Simulation summary

DFT (PBEsol) gives the (010) facet of ZrGeO4 (No. 65) (13.4 Å thick) an E_vac − E_CBM of 6.21 eV.
DFT (PBEsol) predicts that a neutral Ge-on-Te antisite in a sheet of Ge4S2SeTe (32-atom cell, from the pure elements) has an energy of formation of 1.87 eV.
DFT (PBEsol) gives the (111) surface of bcc Fe (Im-3m) (4.9 Å film) a density of electronic states g(E) within roughly 0.2 eV on either side of the Fermi level of 1.072 states/eV per atom, a spin polarization around the Fermi energy of -49.53 % and a highest spin magnetic moment among all atomic sites of 3.035 μ_B.
DFT (PBEsol) gives an isolated sheet of PtSeTe (remark: doubtful) an E_vac − E_CBM of 4.61 eV.
DFT (PBEsol) gives the (100) facet of BaPtSi3 (No. 107) (6.6 Å thick) a WF of 3.72 eV.
PBEsol+D3(BJ) gives an isolated sheet of Al2SeS (No. 186) (3 monolayers) (remark: doubtful) an E_vac − E_CBM of 4.39 eV.
DFT (PBE) predicts that the (110) surface of Ti3Co2NiSi3 (Amm2) (5.2 Å film) has a density of electronic states g(E) within roughly 0.2 eV on either side of the Fermi level of 0.982 states/eV per atom.
WC gives HfZrGe2O8 (No. 6) an effective mass of electrons of 0.63 m0.
SevenNet-l3i5 (machine-learned potential) gives Ru4Co2Cu2Al7 (No. 8) a bulk modulus B0 of 170 GPa.
HSE06 hybrid DFT predicts that the (110) facet of cubic BP (9.6 Å thick) has an ionization potential of 6.05 eV.
DFT (PBEsol) gives PbTiO3 (No. 35) (-0.5% biaxial strain in the (110) plane) a lattice parameter a of 5.453 Å, a unit-cell parameter b of 5.495 Å and a lattice constant c of 4.172 Å.
PBE+D3(BJ) gives a sheet of WSSe (R3m) (3 layers) a mean nearest-neighbour distance of 2.454 Å, a thickness d from the bottommost to the topmost atom of 15.70 Å and an average spacing between neighboring layers of 6.221 Å.
DFT (PBEsol) gives the (11-20) surface of CuPt-ordered InGaP2 (R3m) (6.1 Å film) an ionization potential of 5.36 eV.
GFN1-xTB (tight binding) gives In2AlGaP3As (Cm) a transverse elastic wave velocity in the polycrystal of 2.459 km/s and a θD from elastic constants of 285.2 K.
DFT (PBEsol) predicts that the (101) facet of CuAl2-type FeGe2 (5.6 Å thick) (remark: not the ground state) has a mean nearest-neighbour distance of 2.412 Å, a z_max − z_min of the slab's atomic positions of 4.287 Å and a minimum nearest-neighbour distance of 2.371 Å.
r²SCAN+D3(BJ)-ATM predicts that an isolated sheet of Sn4Se5S3 (No. 8) (2 monolayers) (remark: doubtful) has an effective mass of electrons of 0.34 m0.